First-principles data

With DFT-r2SCAN, we obtain for Ba1 Co1 Si2 in Pmmn, orthorhombic a resistivity times mean free path along worst axis of 106 ×10⁻¹⁶ Ω m².
With r²SCAN+rVV10, we obtain for NaAgPb2Br6 in R3 an electrons per atom (filled shells, Ag 4d) of 9.9, a band centre from the valence band top (filled shells, Ag 4d) of -1.74 eV, an electrons per atom (filled shells, Pb 6s) of 2.0, a band centre from the valence band top (filled shells, Pb 6s) of -6.68 eV, an electrons per atom (filled shells, Pb 6p) of 1.4 and an electrons per atom (filled shells, Br 4p) of 5.5.
Calculations on Ca1 O10 V4 in Pmm2, orthorhombic with r²SCAN+U yield a gap slope with pressure of -27.8 meV/GPa, a computed gap slope with log volume of 1.16 eV, a computed least direct gap slope with log volume of 0.99 eV, a log moment slope with log volume of 0.22 and a hydrostatic bulk modulus of 41.8 GPa.
With r²SCAN+rVV10, we obtain for C20H17ClN2O4 in P1, triclinic a nearest neighbours (H–N) of 1.03 Å, a nearest neighbours (C–H) of 1.08 Å, a nearest neighbours (C–N) of 1.34 Å, a nearest neighbours (C–C) of 1.39 Å and a nearest neighbours (O–Cl) of 1.44 Å.
With DFT-r2SCAN, we obtain for BaHf2F11 in Ibam a net spin moment (with spin-orbit coupling) of 1.00 μB per formula unit.
With DFT-r2SCAN, we obtain for Ba3Yb2MoO9 in P-3m1 an electrons per atom (filled shells, Mo 4d) of 3.3, a band centre from the valence band top (filled shells, Mo 4d) of -5.17 eV, an electrons per atom (filled shells, O 2p) of 5.0 and a band centre from the valence band top (filled shells, O 2p) of -2.67 eV.
With DFT-HSE06, we obtain for Cl6 In2 Th1 in P21/c, monoclinic a computed band gap of 4.3 eV.
Calculations on Er1 Ni1 P1 in P63/mmc, hexagonal with DFT-r2SCAN yield an elastic constant (C11) of 265 GPa, an elastic constant (C12) of 113 GPa, an elastic constant (C13) of 91.8 GPa, an elastic constant (C33) of 164 GPa and an elastic constant (C44) of 75.2 GPa.
Calculations on Ag1 Ba4 Rh2 Zn1 in P-6m2, hexagonal with r²SCAN+rVV10 yield a states at the Fermi level per eV per atom of its element (Ba 5d) of 0.63, a states at the Fermi level per eV per atom of its element (Rh 4d) of 0.51, a states at the Fermi level per eV per atom of its element (Ag 4d) of 0.062 and a states at the Fermi level per eV per atom of its element (Zn 3d) of 0.013.
With DFT-r2SCAN, we obtain for Cu1 Ru2 Sc3 in P4/mmm, tetragonal an absorption of a small sphere in water (400 to 700 nm) of 17 μm²/μm³ and an absorption of a small sphere in water (700 to 1350 nm) of 6.8 μm²/μm³.
With DFT-r2SCAN, we obtain for Cu1 Hf1 Ir1 Mg1 in F-43m, cubic a nearest neighbours (Hf–Ir) of 2.75 Å and a nearest neighbours (Mg–Cu) of 2.75 Å.
Calculations on RbSrZnBr5 in C2/c with r²SCAN+rVV10 yield a volume of 36 Å³ per atom.
Calculations on Ca8 Rh1 Zn2 in C2/m, monoclinic with DFT-r2SCAN yield an absorption of a small sphere in water (400 to 700 nm) of 40 μm²/μm³ and an absorption of a small sphere in water (700 to 1350 nm) of 7.7 μm²/μm³.
Calculations on Au3 Mn1 Pd2 in Fddd, orthorhombic with DFT-r2SCAN yield a sizes of spin moments (with spin-orbit coupling, Mn) of 4.31 μB.
With r²SCAN+rVV10, we obtain for Cs4ThO4 in C2/m a nearest neighbours (Th–O) of 2.28 Å and a nearest neighbours (Cs–O) of 2.74 Å.
With r²SCAN+rVV10, we obtain for α-InCl in P213, cubic a nearest neighbours (In–Cl) of 2.85 Å.